Simulation summary

DD-r²SCAN predicts that a vacant oxygen site (Va(O)) in β-gallium oxide (space group C2/m, No. 12) (3-fold Ga-coordinated O site, mean distance 1.91 Å, total magnetic moment 0 μB for q = +2 and 1 μB for q = +1, metastable configuration for q = +2) (remark: one charge is never the lowest (negative U); one vibration describes it poorly; the host also self-traps holes; from an extrapolated curve; such barriers missed their lab check, and real ones can be far lower) has a Marcus barrier for hole capture in charge state +1 of 0.37 eV.

PBEsol + Landauer transport predicts that the Σ5 (310)[001] symmetric tilt grain boundary in CsCl-type RuAl (remark: the same calculation in r2SCAN missed its lab check on pure metals' clean boundaries) has a resistance-area product of 2.23 fΩ m², an average reflection probability R of 74.5 % and a G/A (Landauer) of 0.3342 ×10¹⁵ S/m².

ωB97M-V//ωB97X-D3(BJ) predicts that the gas-phase dissociative electron attachment e⁻ + TaO2(OH) → TaO2 + OH⁻ (remark: not checked against measurements) has an E_th (thermochemical, 0 K) of 3.32 eV.

PBEsol on r²SCAN+rVV10 geometries gives a wurtzite GaN(0001) capacitor with W-terminated WN(0001) electrodes under short-circuit boundary conditions (8 cation planes thick, NiAs-type WN strained to fit the film, single domain) (remark: not checked against measurements; an interface reacted; carriers spilled into the film in r2SCAN+rVV10, so barriers and fields reflect a pinned band edge, not the interface) an internal electric field along the film normal (positive along the polarization) of 2.9 MV/cm.

PBE0-D3(BJ)//ωB97X-D3(BJ) gives the gas-phase dissociative ionization e⁻ + GaMe2(NSi2H6) → GaMe2⁺ + NSi2H6 + 2 e⁻ (remark: not checked against measurements) an E_th (thermochemical, 0 K) of 10.07 eV.

PBEsol predicts that perovskite SrHfO3 with 2 Sc for Hf and 1 O vacancy in 8 formula units (lowest arrangement found, stress-free, space group Pm) (remark: not checked against measurements) has a lowest optical phonon frequency ω(Γ) for the 39-atom cell with no LO-TO correction of 57 cm^-1 and a highest long-wavelength optical phonon frequency (39-atom cell, no longitudinal-transverse splitting) of 804 cm^-1.

r²SCAN-D4//ωB97X-D3(BJ) gives gaseous AsO⁻ (triplet, anion of: arsenic monoxide) (remark: the singlet is spin-contaminated, so the true gap is probably about twice this) a singlet–triplet electronic energy gap (E_S − E_T) of 0.24 eV.

PBEsol gives adsorbed atomic F on the (111) surface of cubic copper (space group Fm-3m, No. 225) (unreconstructed vicinal (557), A-type steps, 12.4 Å terraces, one F per 7.6 Å of step, F in an fcc site at the step, bound to 1 edge and 2 terrace Cu atoms) (remark: not checked against measurements; on a coarse k-mesh; may be a saddle) an E − E(most stable step site) of 0.34 eV.

PBEsol predicts that the asymmetric Σ3 [1-10] tilt boundary in NaCl-type TiN with (110) of one grain facing (114) of the other (remark: not checked against measurements) has a work of separation of the interface of 3.59 J/m^2.

r²SCAN+rVV10 predicts that the band of the umbrella of SiH3 bonded to C (mixed with the bend of SiH bonded to three C; one mode per cell) at the reacting site after the step SiH4(g) → SiH3* + H* (at two bonded surface atoms (bare Si and bare C)) on 4H-SiC(11-20) surface with all other sites capped by H (cell area 1.1 nm²) (remark: the product may have lower forms) has a harmonic frequency ω of 987 cm^-1 and a harmonic frequency of the deuterated isotopologue (D replacing H) of 718 cm^-1.

HSE06 predicts that hexagonal LaPdCd (space group P-62m, No. 189) (r2SCAN-relaxed structure) has an average Fermi velocity of 4.76 ×10⁵ m/s.

r²SCAN+rVV10 predicts that a surface Ru atom (bonded to 9 Ru, and to Cl of the adsorbate; level with the adsorbate-free surface's top heavy atom; one of 2 alike) beside intact adsorbed Si2Cl6 on clean Ru(0001) surface (surface coverage 0.99 nm⁻²) (remark: at best metastable, as a reacted form is lower) has a minimum Ru–Ru bond length of 2.61 Å, a d_max(Ru–Ru) of 2.74 Å and a r(Ru_surf–Cl_ads) of 2.61 Å.

optB88-vdW//rev-vdW-DF2 predicts that C2 adsorbed on the Co(0001) surface (remark: the same calculation in rev-vdW-DF2 missed its lab check) has a formation energy relative to CH4(g) and H2(g) of 3.44 eV.

a collision-limit estimate on r²SCAN-D4//PBE0-D3(BJ) gives the gas-phase reaction ZrCl3(iPr-amd) → ZrCl3 + iPr-amd (iPr-amd: N,N'-diisopropylacetamidinato) (remark: not checked against measurements) a maximum possible log10 k∞ at 200 °C, k∞ in s⁻¹ of -28.5, a maximum possible log10 k∞ at 300 °C, k∞ in s⁻¹ of -20.0 and a maximum possible log10 k∞ at 400 °C, k∞ in s⁻¹ of -14.1.

HSE06-D3//r²SCAN+rVV10 gives Hf(MeCp)2Me(OMe) adsorbed on Si(100)-(2×1), with one OH and one H on each dimer, and every OH on the same side of the row (coverage 0.42 per nm², intact) (remark: not checked against measurements) an E_ad (negative values indicate attraction to the surface) of -1.00 eV.

a mean-field microkinetic model on r²SCAN+rVV10//rev-vdW-DF2 (worse than guessing on published processes) predicts that thermal atomic layer deposition of Rh on Rh(111) using [RhCl(CO)2]2 and CH3CH(CH3)OH (doses: 10 Pa for 2 s then 100 Pa for 10 s, with 5 s purges) (remark: this model missed its lab check; the model has no sink for the precursor's carbon, so any that stays limits growth; the slab's lower magnetic state isn't used; no growth of Rh, with solid C favoured; that may be false, as this functional puts deposition too far uphill; not yet steady) has a net growth per cycle (GPC) of Rh at 100 °C of 0.00 atoms/nm².

HSE06 on r²SCAN geometries gives an extra Ru atom in amorphous HfO2 (charge -1, Fermi level at mid-gap, mean over cells' lowest sites) (remark: not checked against measurements; a learned potential made the glass; the glass settled further in some cells) a solution energy referenced to the isolated Ru atom of -0.77 eV.

rev-vdW-DF2 predicts that surface-bound CH3CCH on aluminum-terminated θ-CuAl2(001) (remark: this method missed its lab check on binding energies) has a harmonic-oscillator adsorption free energy at 10 Pa, 200 °C of -0.94 eV, a harmonic-oscillator adsorption free energy at 10 Pa, 300 °C of -0.68 eV and a harmonic-oscillator adsorption free energy at 10 Pa, 400 °C of -0.43 eV.

ωB97M-V/C-PCM//B3LYP-D4 predicts that the aqueous cleavage of the Si-C bond of Si(OH)3-CH=CH2 (a cluster model of a low-k film, as made or after a plasma) by acid hydrolysis with H3O⁺ (adduct-free direct pathway, 1 M etchant, 3 added explicit waters) (remark: this method missed its lab check; the change with temperature is unreliable; probably too high, as the hydronium must stay beside the bond) has a lg(k/s⁻¹) per bond from Eyring theory at 80 °C and c(etchant) = 1 mol/L of -9.0 and a lg(k/s⁻¹) per bond from Eyring theory at 160 °C and c(etchant) = 1 mol/L of -6.9.

HSE06-D3(BJ)//r²SCAN+rVV10 gives the reaction O-H* + MoF6 → O-MoF5* + HF (with that O pulled off the surface in the product's settled form) on OH-terminated amorphous TiO2 (4.1 OH nm⁻²) (1.46 nm² supercell) (remark: r2SCAN+rVV10 missed its lab check on barriers; a higher saddle may lie on the way; an unconfirmed saddle; one patch of a glass that a learned potential made) an activation energy from the adsorbed state of 0.65 eV and an energy of the transition state with respect to the separated reactants of -0.21 eV.

r²SCAN+rVV10 with PBEsol's Born charges and ε∞ predicts that rutile-phase TiO2 containing 2 Al in place of Ti and 1 vacant O site per 8 formula units (lowest-energy configuration found, (100) film under -2% biaxial strain, space group P1, ideal rutile axes, single domain, 0 K, constant strain) (remark: this method missed its lab check; undoped rutile TiO2 comes out much too soft) has a mean static dielectric constant ε_0 of 37.9, a zero-frequency dielectric constant for E ⊥ film plane of 31.5, a static dielectric constant ε_0 in the a direction of 31.6, a static dielectric tensor component ε_bb of 28.4 and a static permittivity ε_c of 53.8.

HSE06 (partly with r²SCAN force constants) + T-matrix and Boltzmann transport predicts that O on P's site in zinc-blende InP (space group F-43m) (charge +1, no free-carrier scattering, 1e20 defects/cm³) (remark: the same calculation in r2SCAN missed its lab check on dopants that give free carriers; the defect's scattering is probably a little low; the change in the bonds probably reaches beyond the atoms calculated) has a κ_L reduction at 300 K of 36 % and a 1/κ_defective − 1/κ_pristine at 300 K of 7.9 m K/kW.

r²SCAN gives an O atom (neighbours Zn at 1.95 Å (which has 4 O), In at 2.15 Å (6 O), In at 2.22 Å (4 O), In at 2.23 Å (6 O); 3.39 Å from the defect) at an O vacancy (charge +1; the missing O was bonded to 4 In; nearest metals In at 2.0 Å, In at 2.3 Å, In at 2.4 Å, In at 2.8 Å and Zn at 3.7 Å) in amorphous indium-zinc oxide (2:1 In:Zn) (remark: not checked against measurements; a learned potential made the glass; the structure isn't a minimum in HSE06; it may ionize in a larger cell; this form is never the stable one in HSE06) a contact hyperfine parameter for O-17 of -29.8 MHz, a smallest-magnitude ¹⁷O A-tensor principal component of -22.4 MHz, an intermediate-magnitude ¹⁷O A-tensor principal component of -22.5 MHz and a principal ¹⁷O hyperfine coupling constant of largest magnitude of -44.4 MHz.

r²SCAN-D4//PBE0-D3(BJ) predicts that the gas-phase reaction Ge(NEt2)4 + HF → GeF(NEt2)3 + HNEt2 (remark: not checked against measurements) has a reaction enthalpy at 298 K of -81.4 kJ/mol.